Calculated properties

Q: What does DFT-LDA give for wurtzite Al0.75Sc0.25N with 2.08% In on the cation sublattice (stress-free, one quasi-random Al35Sc12InN48 cell) (remark: the same calculation in r2SCAN+rVV10 missed its lab check)?
A: The electromechanical coupling kt² is 17.8 %.

Q: What does DFT-LDA give for wurtzite GaN with Lu on 33.3% of the cation sites ((0001) film at -3% biaxial strain, one quasi-random Ga32Lu16N48 cell) (remark: not checked against measurements)?
A: The electromechanical coupling kt² is 2.5 %.

Task: estimate the r²SCAN+rVV10 result for wurtzite GaN with Sb on 16.7% of the cation sites (stress-free, one quasi-random Ga40Sb8N48 cell) (remark: not checked against measurements; the gap is narrow, which makes responses unsure).
Answer: electromechanical coupling kt² 0.1 %

Q: What does r²SCAN+rVV10 give for wurtzite-type Al0.75Sc0.25N doped with zinc on 4.17% of the cation sites and oxygen on 4.17% of the anion sites (stress-free, one quasi-random Al34Sc12Zn2N46O2 cell) (remark: this method missed its lab check)?
A: The electromechanical coupling kt² is 16.1 %.

Task: estimate the r²SCAN+rVV10 result for wurtzite GaN with Sr on 8.33% of the cation sites and Si on 8.33% of the cation sites (stress-free, one quasi-random Ga40Sr4Si4N48 cell) (remark: not checked against measurements).
Answer: electromechanical coupling kt² 2.8 %

Q: What does r²SCAN+rVV10 give for wurtzite GaN with 20.8% B on the cation sublattice (stress-free, one quasi-random Ga38B10N48 cell) (remark: not checked against measurements; functionals disagree widely)?
A: The electromechanical coupling kt² is 0.0 %.

Q: What does r²SCAN give for wurtzite AlN with 16.7% Y on the cation sublattice ((0001) film at 0% biaxial strain, one quasi-random Al40Y8N48 cell) (remark: the same calculation in r2SCAN+rVV10 missed its lab check)?
A: The electromechanical coupling kt² is 9.3 %.

Q: What does r²SCAN give for wurtzite AlN co-doped with Ca (8.33% of cation sites) and Zr (8.33% of cation sites) ((0001) film at +2% biaxial strain, one quasi-random Al40Ca4Zr4N48 cell) (remark: the same calculation in r2SCAN+rVV10 missed its lab check)?
A: The electromechanical coupling kt² is 15.3 %.